Calculated properties

GGA-PBEsol gives TiV2NbO8 in Pmmm (at 10 GPa) a calculated energy band gap of 0.00 eV.